Simulation summary

r²SCAN+rVV10 predicts that a shorted capacitor of wurtzite Al0.67Sc0.33N (0001) between Pt(111) electrodes (8 cation planes thick, ordered alloy with zigzag chains of the rarer cation, fcc Pt strained to fit the film, abrupt single-domain model, with 2/3 N added for each outermost cation at its top interface, polarized away from the top interface) (remark: not checked against measurements; an electrode reconstructed) has a ratio of the out-of-plane polarization in the middle of the film to that of the bulk of 99 %.

r²SCAN+rVV10 predicts that a shorted SrMoO₃(001)/PbZr₀.₅Ti₀.₅O₃(001)/SrMoO₃(001) MFM stack (tetragonal P4mm ferroelectric, SrO electrode termination) (17 cation planes thick, ending in (Zr,Ti)O2, ordered alloy, cubic perovskite SrMoO3 strained to fit the film, abrupt single-domain model) (remark: not checked against measurements; carriers spilled into the film in r2SCAN+rVV10, so barriers and fields reflect a pinned band edge, not the interface) has a ratio of the out-of-plane polarization in the middle of the film to that of the bulk of 83 %.

r²SCAN+rVV10 gives the Ru/o-ZrO₂/Ru stack in short circuit ((111)-oriented Pca2_1 film, (0001)-oriented metal) (4-cation-layer monodomain film, sharp interfaces, hcp Ru electrodes strained to the film lattice, P referenced to cubic fluorite) (remark: not checked against measurements; rough, as the film has no bulk-like middle) a ratio of the out-of-plane polarization in the middle of the film to that of the bulk of 119 %.

r²SCAN+rVV10 predicts that a shorted capacitor of polar (Pca21) Hf0.5Zr0.5O2 (111) between Ru(0001) electrodes (6 cation planes thick, ordered alloy, hcp Ru strained to fit the film, abrupt single-domain model, polarization counted from cubic fluorite, with 1 O removed for each outermost cation at its top interface, polarized toward the top interface) (remark: not checked against measurements) has a ratio of the out-of-plane polarization in the middle of the film to that of the bulk of 86 %.

r²SCAN+rVV10 predicts that a short-circuited WN(0001)/Hf₀.₅Zr₀.₅O₂(111)/WN(0001) capacitor with a polar Pca2_1 film and W-terminated electrodes (6-cation-layer film, cation-ordered, WN electrodes (NiAs structure) strained to the film's lattice, monodomain, sharp interfaces, polarization referenced to the cubic fluorite phase) (remark: not checked against measurements) has a ratio of the out-of-plane polarization in the middle of the film to that of the bulk of 122 %.

r²SCAN+rVV10 gives a shorted capacitor of polar (Pca21) HfO2 (001) between B-ended ZrB2(0001) electrodes (8 cation planes thick, AlB2-type ZrB2 strained to fit the film, abrupt single-domain model, polarization counted from cubic fluorite) (remark: not checked against measurements) a ratio of the out-of-plane polarization in the middle of the film to that of the bulk of 118 %.

r²SCAN+rVV10 predicts that the Rh/o-HfO₂/Rh stack in short circuit ((001)-oriented Pca2_1 film, (111)-oriented metal) (t_FE = 8 cation layers, Rh (fcc) strained to the FE, abrupt interfaces, single domain, P referenced to Fm-3m fluorite) (remark: not checked against measurements; the electrode is strained by up to 5.8%) has a ratio of the out-of-plane polarization in the middle of the film to that of the bulk of 110 %.

r²SCAN+rVV10 gives a shorted capacitor of wurtzite Al0.75Y0.25N (0001) between Si-ended NiSi2(111) electrodes (8 cation planes thick, ordered alloy with zigzag chains of the rarer cation, fluorite-type NiSi2 strained to fit the film, abrupt single-domain model) (remark: not checked against measurements) a ratio of the out-of-plane polarization in the middle of the film to that of the bulk of 98 %.

r²SCAN+rVV10 gives a shorted capacitor of tetragonal (P4mm) BaTiO3 (001) between Co-ended CoAl(001) electrodes (17 cation planes thick, ending in TiO2, CsCl-type CoAl strained to fit the film, abrupt single-domain model) (remark: not checked against measurements; carriers spilled into the film in r2SCAN+rVV10, so barriers and fields reflect a pinned band edge, not the interface) a ratio of the out-of-plane polarization in the middle of the film to that of the bulk of 83 %.

r²SCAN+rVV10 gives a hexagonal wurtzite ZnO(0001) slab between the Ta-terminated (111) surfaces of two TaN electrodes shorted together (B1-phase TaN strained in plane to the film's lattice parameters, 8 cation layers in the film, monodomain) (remark: not checked against measurements; an interface reacted; carriers spilled into the film in r2SCAN+rVV10, so barriers and fields reflect a pinned band edge, not the interface) a ratio of the out-of-plane polarization in the middle of the film to that of the bulk of 100 %.

r²SCAN+rVV10 gives a shorted SrRuO₃(001)/KNbO₃(001)/SrRuO₃(001) MFM stack (tetragonal P4mm ferroelectric, SrO electrode termination) (ferroelectric thickness 17 cation layers, NbO₂ terminal planes, cubic perovskite SrRuO₃ contacts strained to match the film, ideally abrupt interfaces, one domain) (remark: not checked against measurements; carriers spilled into the film in r2SCAN+rVV10, so barriers and fields reflect a pinned band edge, not the interface) a ratio of the out-of-plane polarization in the middle of the film to that of the bulk of 71 %.

r²SCAN+rVV10 predicts that a tetragonal PbTiO₃(001) thin film (space group P4mm) with aluminum (001) top and bottom electrodes shorted together (17 cation planes thick, ending in TiO2, fcc Al strained to fit the film, abrupt single-domain model) (remark: not checked against measurements; carriers spilled into the film in r2SCAN+rVV10, so barriers and fields reflect a pinned band edge, not the interface) has a ratio of the out-of-plane polarization in the middle of the film to that of the bulk of 93 %.

r²SCAN+rVV10 gives a wurtzite AlN(0001) film sandwiched between two Rh(111) electrodes under short-circuit boundary conditions (8 cation planes in the film, lattice mismatch taken up by straining the fcc rhodium, sharp-interface monodomain model) (remark: not checked against measurements) a ratio of the out-of-plane polarization in the middle of the film to that of the bulk of 100 %.

r²SCAN+rVV10 predicts that a shorted capacitor of tetragonal (P4mm) BaTiO3 (001) between Al(001) electrodes (16 cation planes thick, ending in TiO2 below and BaO above, fcc Al strained to fit the film, abrupt single-domain model, polarized away from the top interface) (remark: not checked against measurements; an electrode reconstructed; carriers spilled into the film in r2SCAN+rVV10, so barriers and fields reflect a pinned band edge, not the interface) has a ratio of the out-of-plane polarization in the middle of the film to that of the bulk of 83 %.

r²SCAN+rVV10 gives a wurtzite ZnO(0001) film sandwiched between two Au(111) electrodes under short-circuit boundary conditions (8 cation planes in the film, lattice mismatch taken up by straining the fcc gold, sharp-interface monodomain model) (remark: not checked against measurements; an electrode reconstructed; carriers spilled into the film in r2SCAN+rVV10, so barriers and fields reflect a pinned band edge, not the interface) a ratio of the out-of-plane polarization in the middle of the film to that of the bulk of 98 %.

r²SCAN+rVV10 predicts that a tetragonal KNbO₃(001) thin film (space group P4mm) with vanadium (001) top and bottom electrodes shorted together (17 cation-containing layers, NbO₂ facing the electrodes, body-centred cubic V strained into registry with the film, atomically abrupt, monodomain) (remark: not checked against measurements; the electrode is strained by up to 5.8%; carriers spilled into the film in r2SCAN+rVV10, so barriers and fields reflect a pinned band edge, not the interface) has a ratio of the out-of-plane polarization in the middle of the film to that of the bulk of 76 %.

r²SCAN+rVV10 predicts that the Ti/o-ZrO₂/Ti stack in short circuit ((111)-oriented Pca2_1 film, (0001)-oriented metal) (6 cation planes thick, hcp Ti strained to fit the film, single domain, polarization counted from cubic fluorite) (remark: not checked against measurements; the electrode is strained by up to 7.4%; an electrode reconstructed; an interface reacted) has a ratio of the out-of-plane polarization in the middle of the film to that of the bulk of 108 %.

r²SCAN+rVV10 predicts that a shorted capacitor of wurtzite Al0.67Sc0.33N (0001) on Pt(111) and under Al(111) (8 cation planes thick, ordered alloy with zigzag chains of the rarer cation, fcc Pt and fcc Al strained to fit the film, abrupt single-domain model, polarized toward the top interface) (remark: not checked against measurements) has a ratio of the out-of-plane polarization in the middle of the film to that of the bulk of 95 %.

r²SCAN+rVV10 gives a shorted capacitor of wurtzite Al0.67Sc0.33N (0001) between Ti-ended TiN(111) electrodes (8 cation planes thick, ordered alloy with zigzag chains of the rarer cation, rock-salt TiN strained to fit the film, single domain, with 1/3 N added for each outermost cation at its top interface, polarized away from the top interface) (remark: not checked against measurements; the electrode is strained by up to 5.6%; an interface reacted; carriers spilled into the film in r2SCAN+rVV10, so barriers and fields reflect a pinned band edge, not the interface) a ratio of the out-of-plane polarization in the middle of the film to that of the bulk of 110 %.

r²SCAN+rVV10 predicts that a short-circuited IrO₂(100)/Hf₀.₅Zr₀.₅O₂(001)/IrO₂(100) capacitor with a polar Pca2_1 film and O-terminated electrodes (8 cation planes thick, ordered alloy, rutile IrO2 strained to fit the film, abrupt single-domain model, polarization counted from cubic fluorite) (remark: not checked against measurements; the film became distorted at an interface) has a ratio of the out-of-plane polarization in the middle of the film to that of the bulk of 58 %.

r²SCAN+rVV10 gives a shorted capacitor of wurtzite AlN (0001) between W(110) electrodes (10 cation planes thick, bcc W strained to fit the film, abrupt single-domain model) (remark: not checked against measurements) a ratio of the out-of-plane polarization in the middle of the film to that of the bulk of 101 %.

r²SCAN+rVV10 gives an MFM capacitor of tetragonal (P4mm) BaTiO₃ (001) with its Ni-terminated NiAl(001) top and bottom electrodes shorted (17 cation planes with BaO outermost, NiAl (structure type CsCl) strained to the film's in-plane cell, sharp-interface monodomain model) (remark: not checked against measurements) a ratio of the out-of-plane polarization in the middle of the film to that of the bulk of 93 %.

r²SCAN+rVV10 predicts that a short-circuited ZrB₂(0001)/Al₀.₇₅Sc₀.₂₅N(0001)/ZrB₂(0001) capacitor with a wurtzite film and Zr-terminated electrodes (thickness 8 cation layers, zigzag-chain ordering of the minority cation, ZrB₂ in the AlB₂ structure strained to the film's in-plane lattice, single domain, abrupt interfaces) (remark: not checked against measurements; carriers spilled into the film in r2SCAN+rVV10, so barriers and fields reflect a pinned band edge, not the interface) has a ratio of the out-of-plane polarization in the middle of the film to that of the bulk of 106 %.

r²SCAN+rVV10 predicts that a tetragonal KNbO₃(001) thin film (space group P4mm) with gold (001) top and bottom electrodes shorted together (17 cation planes thick, ending in KO, fcc Au strained to fit the film, abrupt single-domain model) (remark: not checked against measurements; a band edge is near the Fermi level in r2SCAN+rVV10, so carriers may spill into the film) has a ratio of the out-of-plane polarization in the middle of the film to that of the bulk of 85 %.

r²SCAN+rVV10 predicts that a shorted MFM stack of IrAl(110)/o-HfO₂(001) (Pca21)/IrAl(110) (single-domain slab with 8 cation planes, IrAl in the CsCl structure strained to fit it, atomically abrupt interfaces, polarization measured from the cubic fluorite structure) (remark: not checked against measurements) has a ratio of the out-of-plane polarization in the middle of the film to that of the bulk of 103 %.

r²SCAN+rVV10 gives a hexagonal wurtzite GaN(0001) slab between the N-terminated (111) surfaces of two TiN electrodes shorted together (8 cation monolayers, single-domain state, abrupt contacts to rs-TiN strained onto the film) (remark: not checked against measurements; the electrode is strained by up to 6.6%; an electrode reconstructed) a ratio of the out-of-plane polarization in the middle of the film to that of the bulk of 100 %.

r²SCAN+rVV10 gives a short-circuited CoSi₂(001)/Hf₀.₅Zr₀.₅O₂(001)/CoSi₂(001) capacitor with a ferroelectric Pca2_1 film and Si-terminated electrodes (8 cation planes thick, ordered alloy, fluorite-type CoSi2 strained to fit the film, abrupt single-domain model, polarization counted from cubic fluorite, with 1 O removed for each outermost cation at its top interface, polarized toward the top interface) (remark: not checked against measurements; the electrode is strained by up to 5.1%) a ratio of the out-of-plane polarization in the middle of the film to that of the bulk of 82 %.

r²SCAN+rVV10 gives a tetragonal PbTiO₃(001) thin film (space group P4mm) with platinum (001) top and bottom electrodes shorted together (13 cation planes thick, ending in TiO2, fcc Pt strained to fit the film, abrupt single-domain model) (remark: not checked against measurements; a band edge is near the Fermi level in r2SCAN+rVV10, so carriers may spill into the film) a ratio of the out-of-plane polarization in the middle of the film to that of the bulk of 91 %.

r²SCAN+rVV10 gives a shorted capacitor of wurtzite AlN (0001) between Ti-ended TiB2(0001) electrodes (8 cation planes thick, AlB2-type TiB2 strained to fit the film, abrupt single-domain model) (remark: not checked against measurements) a ratio of the out-of-plane polarization in the middle of the film to that of the bulk of 104 %.

r²SCAN+rVV10 predicts that a (001)-oriented ferroelectric BaTiO₃ film (P4mm) sandwiched between short-circuited TiC(001) electrodes (17 cation planes thick, ending in BaO, rock-salt TiC strained to fit the film, abrupt single-domain model) (remark: not checked against measurements; the electrode is strained by up to 8.2%; carriers spilled into the film in r2SCAN+rVV10, so barriers and fields reflect a pinned band edge, not the interface) has a ratio of the out-of-plane polarization in the middle of the film to that of the bulk of 105 %.

r²SCAN+rVV10 gives a wurtzite-type AlN(0001) layer contacted on both sides by grounded CoAl(110) electrodes (8 cation layers thick, CsCl-type CoAl strained to match the film, abrupt interfaces, single domain) (remark: not checked against measurements) a ratio of the out-of-plane polarization in the middle of the film to that of the bulk of 101 %.

r²SCAN+rVV10 gives a shorted capacitor of tetragonal (P4mm) KNbO3 (001) between Ag(001) electrodes (17 cation planes thick, ending in KO, fcc Ag strained to fit the film, abrupt single-domain model) (remark: not checked against measurements; carriers spilled into the film in r2SCAN+rVV10, so barriers and fields reflect a pinned band edge, not the interface) a ratio of the out-of-plane polarization in the middle of the film to that of the bulk of 55 %.